compound & case & functional & remark & shortest lattice parameter of the pseudocubic cell [Å] & intermediate pseudocubic lattice parameter [Å] & longest pseudocubic axis [Å] \\
\hline
P21/c monoclinic phase of HfO2 with Gd dopants on 3.12% of cation sites and Ta co-dopants on 3.12% & fully relaxed Hf30GdTaO64 supercell, one special quasi-random structure & r²SCAN+rVV10 & not checked against measurements & 5.097 & 5.193 & 5.260 \\
non-polar orthorhombic (Pbcn) Hf0.5Zr0.5O2 with Ti on 6.25% of the cation sites & clamped to the polar phase's (001) plane at -2% biaxial strain, in its own lowest orientation, one quasi-random Hf15Zr15Ti2O64 cell & r2SCAN & not checked against measurements & 4.930 & 5.160 & 5.722 \\
monoclinic (P21/c) Hf0.5Zr0.5O2 with Gd on 6.25% of the cation sites, Si on 3.12% of the cation sites and compensating vacancies on 1.56% of the O sites & stress-free, one quasi-random Zr15Hf14Gd2SiO63 cell & r²SCAN+rVV10 & not checked against measurements & 5.152 & 5.203 & 5.325 \\
HfO2 in the monoclinic P21/c structure, Si content 3.12% of cation sites, uncompensated oxygen-vacancy content 3.12% of oxygen sites & fully relaxed Hf31SiO62 supercell, one special quasi-random structure & r²SCAN+rVV10 & not checked against measurements & 5.107 & 5.152 & 5.280 \\
tetragonal (P42/nmc) HfO2 with Fe on 6.25% of the cation sites and compensating vacancies on 1.56% of the O sites & stress-free, one quasi-random Hf30Fe2O63 cell & r2SCAN & not checked against measurements; the tetragonal cell is distorted, and is tetragonal only on average & 5.067 & 5.084 & 5.186 \\
monoclinic P21/c Hf0.5Zr0.5O2 with 18.8% cation-site Ga doping and 4.69% of O sites vacant for charge compensation & fully relaxed Hf13Zr13Ga6O61 supercell, one special quasi-random structure & r²SCAN+rVV10 & not checked against measurements & 5.093 & 5.123 & 5.275 \\
monoclinic P21/c HfO2 with 3.12% cation-site Ca doping and 1.56% of O sites vacant for charge compensation & -3% biaxial strain relative to the polar phase's (001) plane, lowest-energy orientation for this phase, one Hf31CaO63 SQS cell & PBEsol & not checked against measurements & 4.870 & 5.075 & 5.403 \\
monoclinic Hf0.25Zr0.75O2 (P21/c) alloyed with Ce at 3.12% of the metal sites & fully relaxed Zr24Hf7CeO64 supercell, one special quasi-random structure & PBEsol & - & 5.135 & 5.213 & 5.301 \\
cerium-doped HfO2, antipolar orthorhombic phase (Pbca), dopant concentration 6.25% of cation sites & -3% biaxial strain relative to the polar phase's (001) plane, lowest-energy orientation for this phase, one Hf30Ce2O64 SQS cell & r²SCAN+rVV10 & not checked against measurements & 4.895 & 5.094 & 5.286 \\
tetragonal (P42/nmc) Hf0.5Zr0.5O2 co-doped with La on 6.25% and Y on 6.25% of the cation sites, with compensating vacancies on 3.12% of the O sites & fully relaxed Hf14Zr14La2Y2O62 supercell, one special quasi-random structure & PBEsol & not checked against measurements & 5.120 & 5.121 & 5.151 \\
P21/c monoclinic ZrO2 with 3.12% La and 3.12% Y cation-site substitution and 1.56% compensating O-site vacancies & fully relaxed Zr30LaYO63 supercell, one special quasi-random structure & PBEsol & not checked against measurements & 5.150 & 5.233 & 5.314 \\
t-phase Hf0.5Zr0.5O2 (P42/nmc) with 3.12% Ba (cation-site basis) and 1.56% compensating O vacancies (O-site basis) & +1% biaxial strain relative to the polar phase's (001) plane, lowest-energy orientation for this phase, one Zr16Hf15BaO63 SQS cell & r2SCAN & not checked against measurements; the tetragonal cell is distorted, and is tetragonal only on average & 5.105 & 5.122 & 5.341 \\
Hf0.5Zr0.5O2 with the monoclinic P21/c crystal structure & +2% biaxial strain relative to the polar phase's (001) plane, lowest-energy orientation for this phase, one Hf16Zr16O64 SQS cell & r2SCAN & not checked against measurements & 5.147 & 5.152 & 5.372 \\
yttrium and niobium co-doped tetragonal-phase HfO2 (P42/nmc), at 6.25% and 6.25% of cation sites, respectively & fully relaxed Hf28Y2Nb2O64 supercell, one special quasi-random structure & r2SCAN & not checked against measurements & 5.080 & 5.091 & 5.210 \\
orthorhombic antipolar Hf0.5Zr0.5O2 (space group No. 61, Pbca) containing lanthanum on 6.25% of its cation sites and charge-balancing oxygen vacancies on 1.56% of its O sites & +3% biaxial strain relative to the polar phase's (111) plane, lowest-energy orientation for this phase, one Hf15Zr15La2O63 SQS cell & LDA & not checked against measurements & 5.093 & 5.096 & 5.267 \\
monoclinic P21/c HfO2 with 6.25% cation-site Sr doping and 3.12% of O sites vacant for charge compensation & +2% biaxial strain relative to the polar phase's (111) plane, lowest-energy orientation for this phase, one Hf30Sr2O62 SQS cell & r2SCAN & not checked against measurements & 5.005 & 5.178 & 5.305 \\